DFT results

Co4SbAs3S4 (P1) / optB88-vdW+U (remark: doubtful: it includes the strain energy of another functional's geometry) / CoAsS–CoSbS mixing energy (Pca21 endmembers as reference) 14.81 meV/atom